{"compound": "TaSi₃C₂Ge₂", "space_group": "#8", "method": "PBE", "d_avg (Ta site to first-shell neighbours) [angstrom]": 2.244}